Simulation summary

Within PBEsol + Kubo-Greenwood, anti-site disordering in cobalt monosilicide (P2_13) (long-range order parameter 0.50, where 1 is ordered and 0 random, begun with parallel moments, atoms at rest, averaged over directions) (remark: not checked against measurements; the true value may be far higher, owing to localization; the lattice partly rebuilt itself on relaxing; a cell changed shape, which a film might not allow; not fully relaxed) is found to have a residual resistivity ρ_↑ of the spin channel parallel to the initial magnetic moments of 510 uOhm cm and a residual electrical resistivity of the down-spin subband alone (initial moments taken as spin up) of 530 uOhm cm.
Randomly distributed Si_Co substitutional defects in cobalt metal (P6_3/mmc) (3.1 per 100 lattice sites, begun with parallel moments, atoms at rest, averaged over directions) was studied in LDA + Kubo-Greenwood on PBEsol geometries (remark: not checked against measurements; the extrapolation to zero broadening is over 20% unsure; functionals differ widely on it), where its residual resistivity ρ_↑ of the spin channel parallel to the initial magnetic moments equals 14 uOhm cm and its residual electrical resistivity of the down-spin subband alone (initial moments taken as spin up) equals 65 uOhm cm.